Simulation summary

## paratellurite (TeO₂), Li substituting for Te, chemical potentials referenced to the elemental phases
r²SCAN with HSE06 band edges results
remark: not checked against measurements
defect formation energy with E_F halfway between the VBM and CBM: -0.63 eV
stable charge state q at midgap E_F: -3 e

## diamond-cubic Ge [Fd-3m], P on Ge's site next to a vacancy of Ge, at the measured lattice, charge 0, spin 1/2, about Cs symmetry, nucleus: P with 3 Ge at 2.38 Å, part of the defect, 3.75 Å from the atom with the most spin
PBEsol on HSE06 geometries results
remark: probably depends on the cell's size; sensitive to the k-mesh; rough, as it's sensitive to the k-mesh; the isotropic part lacks core polarization; in a test radical the isotropic part was over 25% off the all-electron value
A_iso(³¹P): 1.44 MHz
anisotropic part of the ³¹P hyperfine tensor, (A∥ − a_iso)/2: -0.09 MHz

## an extra Ir atom in amorphous GeO2, charge 0, mean over cells' lowest sites
r²SCAN results
remark: this method missed its lab check; a learned potential made the glass
nearest-neighbor distance of Ir: 1.92 Å

## Ti-substituted 3C-SiC (F-43m, 1.56% of the Si sublattice, dopant concentration 7.6×10²⁰ cm⁻³), neutral dopants in a periodic supercell, undoped r2SCAN lattice parameters, without SOC
r²SCAN results
remark: not checked against measurements
mean energy of the Ti d level in the conduction band relative to the VBM: 3.09 eV
E_bottom(Ti d level in CB) − E_V: 2.55 eV
top of the Ti d states in the conduction band, measured from the valence band maximum: 4.30 eV
occupancy of the Ti d level in the conduction band: 0.0 %
Ti weight (Ti d level in CB): 53 %

## reaction Si2H6* → 2 SiH3* on Co/Si-terminated CoSi(100) precovered with 1.3 iPr-amd per nm², 1.56 nm² cell, iPr-amd: N,N'-diisopropylacetamidinate
harmonic transition-state theory on optB88-vdW//rev-vdW-DF2 results
remark: the same calculation in rev-vdW-DF2 missed its lab check on clean surfaces' barriers; it may split as it lands; the barrier may be too high, as the path starts above the reactants' lowest state
log₁₀ of the forward rate constant k_f (s⁻¹) at 200 °C: 0.3
log₁₀ of the forward rate constant k_f (s⁻¹) at 300 °C: 2.5
log₁₀ of the forward rate constant k_f (s⁻¹) at 400 °C: 4.1

## the reaction MoF5* → MoF4* + F* on Si-terminated Mo3Si(110) precovered with 17.7 Si per nm², 1.35 nm² cell
r²SCAN+rVV10//rev-vdW-DF2 results
remark: this method puts whole depositions too far uphill; the surface itself rearranges; the search may have missed a lower arrangement of the layer
energy of reaction with all species adsorbed separately: -0.39 eV

## gaseous GeH3(OiPr), name: isopropoxygermane
binary-encounter-Bethe (BEB) theory on G0W0 levels//ωB97X-D3(BJ) results
remark: this method missed its lab check
peak total electron-impact ionisation cross-section: 15.0 Å²

## GaN(10-10), with one F on each top Ga and one H on each top N, Cl atom (in Cl2MoO2; bonded to Mo; one of 2 alike) of reacted MoO2Cl2 (turned into Cl2FMoO2 (with F from the slab, on F and Ga)), coverage 1.01 × 10¹⁴ cm⁻²
HSE06 ΔSCF on r²SCAN+rVV10 geometries results
remark: its lab check passed, but had no case like this; other products may be lower
E_B(Cl 2p3/2) (adsorbate-free surface E_vac = 0, calibrated to one experimental line): 204.64 eV

## Sc2Al [P63/mmc], randomly placed Al atoms on Sc sites, 5.9 per 100 lattice sites, or 9% of the Sc sites, atoms at rest, averaged over directions
r²SCAN + Kubo-Greenwood on PBEsol geometries results
electrical resistivity in the T → 0 limit: 130 micro-ohm cm
residual resistivity per unit defect concentration: 22 μΩ cm per % of sites

## α-cristobalite SiO₂(101) at a single-silanol coverage of 4.9 groups/nm², etch step (*NH)SiF2(CH3) + HCl(g) → *NH2 + SiClF2(CH3)(g) (HCl breaking the last Si-N back bond), lateral cell size: 1.63 nm²
RPBE//r²SCAN+rVV10 results
remark: r2SCAN+rVV10 missed its lab check on barriers; a higher saddle may lie on the way; the saddle covers only a later part of the step; the saddle covers only part of the step
reverse activation energy relative to the adsorbed products: 0.84 eV

## O_i defect in amorphous In-Ga oxide, cation ratio In:Ga = 1:1, site hosting a peroxo group at defect charge 0, one O having Ga and In neighbors at 1.94 and 2.27 Å respectively, its partner two Ga at 1.89 and 2.07 Å
HSE results
remark: a learned potential made the glass; not checked against measurements, and a related check on crystals missed; a single hole may be bound too weakly; one site in one model
effective correlation energy U: -0.98 eV

## Ru_Al substitutional defect at the coincidence-site interface of Al₃Sc(111) and TiN(111), the latter Ti-terminated, solute replacing Al, d = 3.6 Å from the interface plane, solute density 1/0.87 nm⁻², coincidence cell 1:4, twist 0°, ε(TiN) = -3.4%, -3.4%
r²SCAN results
remark: not checked against measurements; an idealized interface, with no sites tried inside the TiN
segregation energy E_seg (zero: solute substituting in bulk Al₃Sc, negative: bound): 0.27 eV

## a shorted capacitor of wurtzite Ga0.67Sc0.33N (0001) between B-ended ZrB2(0001) electrodes, 8 cation planes thick, ordered alloy with zigzag chains of the rarer cation, AlB2-type ZrB2 strained to fit the film, abrupt single-domain model
RPBE on r²SCAN+rVV10 geometries results
remark: not checked against measurements
through-thickness electric field in the film (positive along P, negative against it): 5.0 MV/cm

## F-43m phase of SiGe with V-for-Si substitution at 6.25% of the Si positions (doping level 1.5×10²¹ cm⁻³), chemically ordered alloy, periodic neutral impurities, r2SCAN lattice of the undoped host, spin-orbit coupling neglected
r²SCAN results
remark: not checked against measurements
average minority-spin V d-level energy in the conduction band above the valence-band edge: 2.43 eV
bottom of the minority-spin vanadium d level in the conduction band above the valence band edge: 1.34 eV
top of the spin-minority V d states lying in the conduction band relative to the valence band maximum: 3.72 eV
minority-spin V d-level occupancy in the CB: 0.0 %
V character of the minority-spin V d resonance in the conduction band: 42 %

## Ir [Fm-3m], randomly placed Mg atoms on Ir sites, 5.8 per 100 lattice sites
r²SCAN on PBEsol geometries results
electronic density of states at the Fermi energy, N(E_F): 0.82 states/(eV atom)

## the gas-phase abstraction Rh(EtCp)(cod) + H → Rh(cyclo[CH2CH2CHCHCH2CHCHCH])(EtCp) + H2, cod: 1,5-cyclooctadiene
ωB97M-V//ωB97X-D3(BJ) results
ratio of the Eckart tunneling-corrected to the uncorrected rate constant for the highest TS at 100 °C: 2.9
ratio of the Eckart tunneling-corrected to the uncorrected rate constant for the highest TS at 200 °C: 1.9
ratio of the Eckart tunneling-corrected to the uncorrected rate constant for the highest TS at 300 °C: 1.6
ratio of the Eckart tunneling-corrected to the uncorrected rate constant for the highest TS at 400 °C: 1.4

## near-interface Si dangling bond with three Si back-bonds at Al₂O₃/Si(001), 0.5 Å into the Si from interface 2, the lower (001) face of Si against Al2O3, total charge 0, reaction: among the atoms of Si• + HCl, a step that breaks O-H
r²SCAN results
remark: one path at one site in one model; a more direct path may be much lower; more than one step, with one saddle converged; the path dips below its end; not checked against measurements
back-reaction barrier, E_b,rev: 0.34 eV

## ordered Hf₀.₅Zr₀.₅O₂ [Pc, monoclinic], Sr substituting for Hf, polar orthorhombic, layer-by-layer Hf/Zr ordering on (001), defect charge 0
r²SCAN results
net Bader charge of one oxygen atom located 2.3 Å from the centre of the defect: -1.32 e
mean Bader charge on 3 O atoms at 2.4 Å from the defect centre: -1.32 e
net Bader charge of one oxygen atom located 2.5 Å from the centre of the defect: -1.34 e
Bader charge of one O atom 2.6 Å from the defect center (lower value of the 2 types at that distance): -1.32 e
partial charge q from Bader analysis of one O atom 2.6 Å away from the defect center, the higher in signed value of 2 types there: -0.74 e
net Bader charge of one oxygen atom located 2.9 Å from the centre of the defect: -1.33 e

## interstitial O in amorphous In-Ga-Zn oxide (In:Ga:Zn = 2:1:2), at a site where it rests at charge 0 as a peroxide ion, with O bonded to Zn at 2.10 Å, In at 2.20 Å, In at 2.23 Å, and O bonded to In at 2.30 Å, In at 2.41 Å, In at 2.44 Å, Fermi level at the conduction band minimum, against ½O2
r²SCAN results
remark: a learned potential made the glass; not checked against measurements, and a related check on crystals missed; a single hole may be bound too weakly; one site in one model
formation energy in charge state -1: 0.04 eV

## the aqueous cleavage of the Hf-O bond of Hf(OH)F2-OHf(OH)3 (a cluster model of HfO2) by HF2⁻, 3 further explicit waters, etchant at 1 mol/L, a path on which the metal first binds the new group
ωB97M-V/C-PCM//B3LYP-D4 results
remark: this method missed its lab check; includes the metal's uptake of water; the metal may hold too few waters; forms with a further bridge, which can be much lower, were left out
ΔG_RC relative to isolated reactants (T = 25 °C): -129.7 kJ mol⁻¹
Gibbs free energy of the first transition state (Hf-F bond formation and H transfer) relative to the separated reactants at 25 °C: -133.9 kJ mol⁻¹
free energy of intermediate 1 (bond not yet cleaved, new ligand other than water bound to the metal) at 25 °C with respect to the separated reactants: -224.6 kJ mol⁻¹
ΔG(separated reactants → TS2) for Hf–F bond formation with transfer of H at 25 °C: -192.0 kJ mol⁻¹
G_rel of intermediate 2 after coordination of a new non-water ligand to the metal and before bond cleavage (25 °C, reference: separated reactants): -270.7 kJ mol⁻¹
Gibbs free energy change from the isolated reactants to transition state 3 (hafnium–oxygen bond scission) at 25 °C: -211.2 kJ mol⁻¹

## Si(110), with one H on each top Si atom, ordered monolayer of the alkyne C6H10 (Si-H* + R-C≡CH → Si-CH=CHR*, R = butyl), 3.19 molecules per nm², 2 per cell
BEEF-vdW on rev-vdW-DF2 geometries results
remark: not checked against measurements
grafting energy per molecule from the vapour onto the ungrafted surface (favourable when negative): -2.07 eV

## amorphous In-Ga-Zn-O (In:Ga:Zn = 2:1:3), interstitial H (charge -1)
r²SCAN results
remark: not checked against measurements; a learned potential made the glass; with the core hole its sign may differ; some sites aren't minima in HSE06; some sites include a lasting rearrangement of the glass; most sites probably have a lower form
1σ scatter in the initial-state O 1s XPS binding-energy shift among 28 sites, each averaged over the O within 4 Å of the defect, relative to the same atoms without it: 0.09 eV

## the second intermediate in the aqueous cleavage of the Si-Si bond of Si(SiH3)3-SiH3 (a cluster model of silicon) by water (helped by NH3), 3 further explicit waters, etchant at 1 mol/L, associative path; at this point: with the bond broken and a new group on the center
B3LYP-D4/C-PCM results
distance between the central Si and the leaving Si: 4.144 Å
new-bond length d(Si–O): 1.676 Å
angle between the newly formed bond and the leaving-group bond: 43 deg

## RuAl [Pm3̄m, cubic], Rh substituting for Ru
r²SCAN results
q_Bader(Rh): -2.02 e
Rh site moment, m(Rh): 0 μ_B
nearest Rh–Al separation: 2.59 Å
nearest Rh–Ru separation: 2.98 Å

## bare C54-TiSi2(001), recoil ejection of Si from the surface, kick along the outward normal to the Si atom, which has 4 Si-Ti and 3 Si-Si bonds to the surface and is outermost, 1.57 nm² cell at 0 K
RPBE on r²SCAN geometries results
remark: not checked against measurements
rigid dissociation energy for loss of neutral Si (no atoms relaxed): 4.98 eV

## HfC [Fm-3m], Al migration by the vacancy mechanism, on C's site, paired with a vacancy of C
PBEsol on r²SCAN geometries results
remark: not checked against measurements; activation energies built on it missed their lab check
barrier to long-range 3D migration: 2.91 eV
highest transition-state energy among the impurity hops, referenced to the ground-state impurity–vacancy complex: 1.68 eV

## hydrogen loss from adsorbed SiHI₂ (SiHI₂* → SiI₂* + H*) on the Mo/Si-terminated (110) slab of tetragonal MoSi₂
RPBE//rev-vdW-DF2 results
E_a from the adsorbed reactant: 0.84 eV

## AlHI2 adsorbed on Al/Cu-terminated θ-CuAl2(101)
optB88-vdW//rev-vdW-DF2 results
remark: the same calculation in rev-vdW-DF2 missed its lab check
adsorption energy, with more negative values meaning stronger binding: -1.76 eV
formation energy, ΔE_form, using solid Al, HI gas and H₂ gas as references: -3.39 eV

## Pt adatom defect on a suspended 1T-PtS₂ monolayer
r²SCAN+rVV10 results
remark: such values missed their lab check
(+1/0) donor level above the valence band: 0.32 eV
(+1/0) donor level below the conduction band: 1.75 eV
position of the +1/0 defect transition level relative to E_vac: -6.36 eV
(0/−1) acceptor level above the valence band: 2.10 eV
(0/−1) acceptor level below the conduction band: -0.04 eV
position of the 0/-1 defect transition level relative to E_vac: -4.58 eV

## gas-phase proton-transfer reaction GeCl(OCH₃)₃ + CH₃OH → Ge(OCH₃)₄ + HCl
ωB97M-V//ωB97X-D3(BJ) results
molar reaction enthalpy Δ_rH at T = 298 K: 30.8 kJ mol⁻¹
ΔG_r at 1 bar and 100 °C: 38.1 kJ mol⁻¹
ΔG_r at 1 bar and 200 °C: 40.6 kJ mol⁻¹
ΔG_r at 1 bar and 300 °C: 43.2 kJ mol⁻¹
ΔG_r at 1 bar and 400 °C: 45.8 kJ mol⁻¹

## 4H-SiC [P6₃mc, hexagonal], Ti substituting for Si adjacent to Be substituting for Si, 4H polytype, charge -1, spin 1/2, on the hexagonal site of Si and the quasi-cubic site of Si, about C1 symmetry, nucleus: C with 4 Si at 1.88 to 1.90 Å, 2.96 Å from the atom with the most spin
r²SCAN on HSE06 geometries results
remark: in a test radical the isotropic part was over 25% off the all-electron value
¹³C Fermi contact term a: 14.6 MHz
¹³C anisotropic hyperfine parameter b (A∥ = a + 2b): 4.84 MHz

## cubic ZnS (F-43m) containing 8.0×10²⁰ cm⁻³ substitutional Br on S sites (3.12% site fraction), neutral dopants in a periodic supercell, undoped r2SCAN lattice parameters, without SOC
LAK on r²SCAN geometries results
remark: not checked against measurements
zone-folding-corrected Fermi velocity ratio v_F(doped)/v_F(undoped band): 0.99
Fermi-surface spectral weight of the unfolded band: 96 %
relative Br weight in the band's Fermi-surface states: 1.9 %
band weight on replaced host atom (undoped, at FS): 1.7 %